When the (101) surface of Mg4Sc5Rh (P4/mmm) (9.6 Å film) is calculated with r2SCAN+rVV10, the WF is 3.51 eV. We ran vdW-DF-cx on Pt₂Al₃(112̄0) (P3̄m1) (6.3 Å film) and found that its WF is 4.61 eV. When a neutral Cl vacancy in a sheet of cobalt(III) chloride (32-atom cell) is calculated with r2SCAN+rVV10 (remark: doubtful: the cell isn't fully relaxed), the WF is 7.24 eV. When AuSn₂(001) (C2/c) (10.7 Å film) is calculated with hybrid DFT (HSE06), the WF is 4.32 eV.